The (001) face of galena (lead(II) sulfide) (Fm3̄m) (film 18.0 angstroms in thickness) was studied in WC, where its electron affinity equals 3.5 eV. In the lab, PbS (Fm-3m) shows an electron affinity of 4.6 eV (300 K). a GeSi₅(100) slab (Imm2) (H-capped slab of thickness 3.9 Å) was studied in DFT-HSE06, where its electron affinity equals 2.6 eV. Within DFT-PBEsol, the (11-20) surface of InAlNSb (P3m1) (3.9 Å film) is found to have an electron affinity of 3.7 eV. Within DFT-PBE, a TiGe₂O₆(001) slab (C2) (film 5.9 angstroms in thickness) is found to have an electron affinity of 5.0 eV.